crystal & symmetry & case & method & remark & result \\
\hline
non-crystalline In-Ga oxide of metal composition In:Ga = 3:1 & - & O atom (bonded to 3 In and 1 Ga; to 2 In and 1 Ga without the defect; 2.56 Å from the defect) at an O vacancy holding one H (charge +1; as H on metal; the missing O was bonded to 3 In and 1 Ga; nearest metals Ga at 2.0 Å, In at 2.1 Å, In at 2.2 Å, In at 2.4 Å and In at 3.6 Å) & r2SCAN meta-GGA & not checked against measurements; a learned potential made the glass; without the cell's charged background, about 0.2 eV higher per unit of positive charge; with the core hole its sign may differ & initial-state O 1s binding energy relative to the average for oxygen in the defect-free film 0.07 eV; initial-state O 1s core-level binding energy shift relative to the same atom in the defect-free structure 0.38 eV \\
clean W(100) & - & one impact of a neutral 25 eV He atom, θ = 0°, trajectory passing 1.86 Å from one outermost W and 1.99 Å from a second outermost W, substrate at 0 K & PBEsol on r²SCAN geometries & not checked against measurements; one trajectory, not a mean & permanent energy change from the He impact (relaxed slab with the He and any ejected species at rest, vs. untouched slab and free projectile) 5.83 eV \\
InP & F-43m & ordered alloy with Sb on 1 of 8 P sites, neutral In8P7Sb cell of symmetry F-43m, in tension along [111], other stresses relaxed & r2SCAN meta-GGA & - & In-P bond length (most elongated bond of this type) under a tensile strain of 0% 2.592 Å; In-P bond length (most elongated bond of this type) under a tensile strain of 1% 2.606 Å; In-P bond length (most elongated bond of this type) under a tensile strain of 2.5% 2.629 Å; In-P bond length (most elongated bond of this type) under a tensile strain of 5% 2.673 Å; In-P bond length (most elongated bond of this type) under a tensile strain of 7.5% 2.726 Å; In-P bond length (most elongated bond of this type) under a tensile strain of 10% 2.796 Å \\
hydroxylated wurtzite ZnO(0001), with 5.6 bridging OH per nm² & - & C atom (bonded to 3 H and Si; one of 3 alike) of intact adsorbed SiMe3(NMe2), coverage 0.92 per nm² & PBEsol ΔSCF on r²SCAN+rVV10 geometries & not checked against measurements; the slab has an unscreened polarization field; a bond of the surface opens & C 1s core-level shift relative to C bonded to 3 H and one Si in gas-phase SiMe3(NMe2) -1.35 eV \\
Si diffusion along the Σ5 (310)[001] symmetric tilt grain boundary in fcc Rh & - & - & RPBE & the same calculation in r2SCAN missed its lab check & energy barrier for migration along [001] of the pair formed by Si on a Rh site and a Rh vacancy 0.75 eV; energy barrier for migration along [1-30] of the pair formed by Si on a Rh site and a Rh vacancy 0.86 eV \\
hydroxyl-covered (0001) face of alpha-Al$_2$O$_3$ with 15.3 bridged OH groups/nm² & - & band of the O-H stretch of weakly hydrogen-bonded OH bonded to two Al (the lower in wavenumber of 2 such; one mode per cell) at the reacting site before the step O-SiMe3* + ZnEt2 → O-ZnEt* + SiMe3Et (earlier: SiMe3(NMe2) binds at O-H and loses NMe2 as HNMe2), slab model with a cell area of 1.4 nm² & rev-vdW-DF2 & such values missed their lab check in r2SCAN+rVV10 & ν̃_harm 3720 cm⁻¹ \\
interstitial fluorine in amorphous indium gallium oxide (In:Ga = 1:5) & - & - & HSE06 (relaxed in HSE06) & a learned potential made the glass; not checked against measurements; a lower hop is often missed; one hop doesn't show how mobile it is & SD of the lowest hop barrier over sites, F hopping at charge -1 0.47 eV \\
hexagonal GaN & - & Mo interstitial, charge +3, spin 3/2, about Cs symmetry, nucleus: Mo with 6 N at 2.04 to 2.45 Å and 5 Ga at 2.44 to 2.69 Å, part of the defect and with the most spin & HSE06 hybrid DFT & transition-metal guests' couplings missed their lab check; the orbital term is left out, and may be large & ⁹⁵Mo Fermi contact coupling 72.1 MHz; molybdenum-95 axial hyperfine coupling b (A∥ = a + 2b) -0.91 MHz \\
m-HfO$_2$ & - & complex of Hf-site Sc and Hf-site Ta, charge 0, atom: Ta with 7 O at 1.93 to 2.22 Å, part of the defect & r2SCAN meta-GGA & - & ground-state q$_{Bader}$(Ta) 2.93 e \\
sublimation Al2(C4H11OSi)2(CH2SiMe3)4(s) → Al2(C4H11OSi)2(CH2SiMe3)4(g) (C4H11OSi has SMILES C[Si](C)(C)C[O-], CH2SiMe3 has SMILES C[Si](C)(C)[CH2-]) & - & hypothetical molecular crystal, P-1, primitive cell containing 2 f.u., structure prototype: the Ga analog & PBE0-D4//rev-vdW-DF2 & the same calculation in rev-vdW-DF2 missed its lab check on differences between like compounds & static-lattice sublimation energy 146.2 kJ mol⁻¹; sublimation enthalpy ΔH$_{sub}$ at 298 K 142.8 kJ mol⁻¹; change in D4 dispersion energy on sublimation (static, gas minus crystal) 176.4 kJ mol⁻¹ \\
low-cristobalite SiO$_2$(101) (OCH$_3$ coverage: 4.9 nm⁻²) & - & band of the O-C stretch of CH3 bonded to O (mixed with the Si-O stretch of O bonded to C and Si; 8 modes per cell), slab model with a cell area of 1.6 nm² & DFT (PBEsol) & not checked against measurements & I$_{IR}$ per cell (E ⊥ surface) 170 km/mol \\
metal-insulator-metal stack (amorphous Al$_2$O$_3$, Mo(110) electrodes, O excess of 6.2 atoms/nm²) & - & Al atom (bonded to 5 O at 1.81 to 1.94 Å; bonded to the added O; 2.6 Å into the amorphous Al2O3 from the electrode's outer plane) at interstitial O (1.1 Å outside the electrode's outer plane) in a stack & r2SCAN meta-GGA & one small model of the interface; the stack has a lower, rebuilt form & Bader partial charge q of aluminum (ground state) 2.58 e; core-hole-induced increase in on-site electron occupation for bands within about 1 eV of E$_F$ 0.02 \\